r²SCAN predicts that an O atom (bonded to 2 Ga and 1 Zn at 1.78 to 2.00 Å) in Ga-Zn-O in the amorphous phase (Ga:Zn at. ratio 1:5) (non-defective cell, melt-quench realization 1) (remark: such values missed their lab check; a learned potential made the glass) has an electric quadrupole coupling constant C_Q of the O-17 nucleus of 5.12 MHz and a quadrupolar asymmetry parameter ηQ of 0.66. r²SCAN+rVV10//rev-vdW-DF2 predicts that the reaction Al(C2H5)(Cp)* → Al(Cp)* + C2H5* on Al/Rh-terminated RhAl(110) (remark: this method puts whole depositions too far uphill) has a reaction energy with each species adsorbed separately of 0.34 eV. HSE06 ΔSCF on r²SCAN+rVV10 geometries predicts that an I atom (bonded to Ge of the surface) of reacted SiH2I2 (split into H2ISi (on Ge) and I (on Ge)) on p(2×2) asymmetric-dimer reconstruction of clean Ge(100) (adsorbate coverage of 0.78 per nm²) (remark: not checked against measurements; other products may be lower) has an I 3d5/2 core-level shift with respect to Si-bound I in gaseous SiH2I2 of -2.62 eV. r²SCAN+rVV10 gives AlEt3 adsorbed on bare Si(100), with buckled dimers (p(2×2)) (coverage 0.85 per nm², intact) (remark: at best metastable, as a reacted form is lower in r2SCAN+rVV10) a Bader net charge on the adsorbed molecule or its fragments of 0.06 e and a change in vacuum level on adsorption of -0.22 eV. ωB97M-V//ωB97X-D3(BJ) gives the gas-phase dissociative ionization e⁻ + GaOF → GaF + O⁺ + 2 e⁻ (remark: not checked against measurements) a thermochemical reaction threshold ΔE(0 K) of 16.42 eV. HSE06 on r²SCAN geometries predicts that an O atom (bonded to 3 In and 1 Zn at 1.88 to 2.45 Å) in amorphous In-Ga-Zn oxide (In:Ga:Zn = 4:2:3) (defect-free, quenched sample 4) (remark: such values missed their lab check; a learned potential made the glass; the sign means little, as η is near 1) has an electric quadrupole coupling constant C_Q of the O-17 nucleus of 3.53 MHz. r²SCAN gives an O vacancy with added N near the interface of amorphous HfO2 on amorphous InGaZn4O7 (2.7 Å into the amorphous InGaZn4O7 from interface 1) (remark: one site in one model; not checked against measurements) a detachment energy of nitrogen as a free atom, with the charge state staying at +1 of 3.55 eV and a detachment energy of nitrogen as a free atom, with the charge state staying at 0 of 4.34 eV. rev-vdW-DF2//r²SCAN+rVV10 predicts that the reaction O-H* + SiH(NMe2)3 → O-SiH(NMe2)2* + HNMe2 (first ligand exchange) on SiO2(101) surface (α-cristobalite) bearing 4.9 OH/nm² as single silanols (cell cross-section 1.63 nm² parallel to the surface) (remark: r2SCAN+rVV10 missed its lab check on barriers) has an activation energy from the adsorbed state of 0.42 eV, an ETS relative to separated reactants of -0.44 eV, a reverse barrier from the adsorbed products of 0.89 eV and an Ea,overall incl. desorption (largest energy increase from any state to a later one) of 0.42 eV. PBE0-D3(BJ)//ωB97X-D3(BJ) gives the gas-phase ion-pair formation e⁻ + nPrCOOH → nPr⁺ (rearranged) + HOCO⁻ + e⁻ (parent molecule: butyric acid) (remark: not checked against measurements) a thermochemical reaction threshold ΔE(0 K) of 9.83 eV. LDA predicts that polar orthorhombic (Pca21) Hf0.5Zr0.5O2 with Ta on 3.12% of the cation sites and N on 1.56% of the anion sites (stress-free, one quasi-random Zr16Hf15TaO63N cell) (remark: not checked against measurements) has a bulk modulus K (VRH) of 233 GPa and a shear modulus (Voigt–Reuss–Hill average) of 115 GPa. scalar-relativistic LDA predicts that an isolated neutral Mo–Bi atom pair (lowest electronic state obtained, classical binary collision, repulsive part of the potential only, energy in the centre-of-mass frame) (remark: not checked against measurements) has a transport cross-section σtr at E = 100 eV of 5.80 Å², a transport cross-section σtr at E = 300 eV of 3.71 Å², a transport cross-section σtr at E = 1000 eV of 2.11 Å² and a transport cross-section σtr at E = 3000 eV of 1.18 Å². B2GP-PLYP-D3(BJ)//ωB97X-D3(BJ) gives gaseous WF5(OH) (name: pentafluoro(hydroxo)tungsten) (remark: not checked against measurements) an ionisation energy (vertical) of 13.83 eV, an AIE of 11.94 eV, a vertical electron affinity of 1.98 eV, an adiabatic electron affinity Eea of 2.64 eV and an anion vertical detachment energy of 3.27 eV. r²SCAN+rVV10 predicts that a shorted capacitor of tetragonal (P4mm) BaTiO3 (001) between Pt(001) electrodes (13 cation planes thick, ending in TiO2, fcc Pt strained to fit the film, abrupt single-domain model, planes counted from the interface that the polarization points away from) (remark: not checked against measurements) has an average Bader charge of the cations in cation plane 1 of 2.17 e, an average Bader charge of the cations in cation plane 2 of 1.57 e, an average Bader charge of the cations in cation plane 3 of 2.30 e, an average Bader charge of the cations in cation plane 4 of 1.56 e, an average Bader charge of the cations in cation plane 5 of 2.30 e and an average Bader charge of the cations in cation plane 6 of 1.56 e. r²SCAN+rVV10 gives rutile TiO2 with 4 Ce for Ti in 8 formula units (one quasi-random cell, stress-free, space group P1, the ideal rutile cell's axes a ≤ b) (remark: not checked against measurements; the rutile cell is partly reconstructed; undoped rutile TiO2 comes out much too soft; includes local shifts around the defects) a polar displacement parallel to a averaged over titanium sites of 0.103 Å, an average Ti polar off-centering along b of 0.109 Å and an avg. Ti polar shift ∥ c of 0.177 Å. HSE06-D3(BJ)//r²SCAN+rVV10 gives MoO2Cl2 adsorbed on wurtzite CoO(0001) with 5.7 bridging OH per nm² (a model of native cobalt oxide) (cell footprint 1.40 nm²) (remark: not checked against measurements; includes a rearrangement of the surface) an energy change on adsorption of the intact molecule (negative if bound) of -3.09 eV. PBEsol predicts that HfO2:Y,Ce (P21/c monoclinic), Y on 6.25% and Ce on 3.12% of cation sites, compensating vacancies on 1.56% of O sites (zero pressure, one Hf29Y2CeO63 SQS) (remark: not checked against measurements) has an energy referenced to the polar Pca21 structure of -38.7 meV per formula unit. scalar-relativistic MP2 gives an isolated neutral Sc–Ag atom pair (zero of energy at infinitely separated atoms, lowest electronic state obtained) (remark: not checked against measurements) a pair potential V(r) at r = 2.2 Å of -0.705 eV and a pair potential V(r) at r = 2.4 Å of -1.184 eV. r²SCAN+rVV10//rev-vdW-DF2 predicts that the surface reaction CH3C(CH)(O)C(CH)CH2_ads → CH3C(O)C(CH)CH2_ads + CH_ads over Ru(10-11) (remark: not checked against measurements) has a reaction energy with each species adsorbed separately of -1.63 eV. HSE06-D3(BJ)//r²SCAN+rVV10 predicts that the etch reaction GaF3(s) + PMe3(g) → GaF3(PMe3)(g) of GaF3 (bulk) (space group R-3c) (remark: only r2SCAN+rVV10 has a lab check's verdict) has an overall reaction energy per removed atom of 0.74 eV. r²SCAN-D4/SMD//B3LYP-D4 predicts that the breaking of the Ge-Sn bond in a cluster model of GeSn, GeF3-SnH3, on reaction with HF in the aqueous phase (3 additional explicit waters, etchant concentration 1 mol/L, associative mechanism, alternative to the lowest-energy path located) (remark: this method missed its lab check; rough, as a constrained structure stands in for a saddle) has a Δ‡G at 25 °C (greatest increase from the reactants or any preceding local minimum) of 159.9 kJ/mol. r²SCAN+rVV10//rev-vdW-DF2 predicts that solid Cu(C15H21N2)2 (C15H21N2 has SMILES CN=C(C=C(C)[N-]CC(C)C)c1ccccc1) (molecular solid crystallizing in C2/c, primitive cell containing 2 formula units) (remark: the same calculation in rev-vdW-DF2 missed its lab check on differences between like compounds; melting and decomposition are ignored) has a log10 of the vapor pressure in Pa at 25 °C of -9.9, a log10 of the vapor pressure in Pa at 150 °C of -0.7, a log10 of the vapor pressure in Pa at 200 °C of 1.7, a log10 of the vapor pressure in Pa at 250 °C of 3.5 and an equilibrium sublimation temperature at p = 1 Torr of 485 K. ωB97M-V//ωB97X-D3(BJ) gives the gas-phase dissociative ionization e⁻ + TaHF → TaF + H⁺ + 2 e⁻ (remark: not checked against measurements; a ground state's spin is unsure) a thermochemical reaction threshold ΔE(0 K) of 16.13 eV. HSE06 gives tungsten atom replacing molybdenum in a free-standing 2H-MoSe2 monolayer (remark: not checked against measurements) a neutral-defect formation energy versus bcc W and bcc Mo of 0.35 eV. r²SCAN ΔSCF predicts that an O atom (neighbours Zn at 2.00 Å (which has 4 O), In at 2.04 Å (5 O), Ga at 2.04 Å (5 O), In at 2.33 Å (5 O); 2.92 Å from the defect) at an O vacancy (charge 0; the missing O was bonded to 2 In and 2 Zn; nearest metals Zn at 1.7 Å, In at 1.9 Å, In at 2.1 Å, Zn at 2.6 Å and Zn at 3.2 Å) in amorphous InGaZnO4 (cooled at 270 K/ps) (remark: not checked against measurements; a learned potential made the glass) has an O 1s BE shift vs. mean O BE of the defect-free film of -0.39 eV.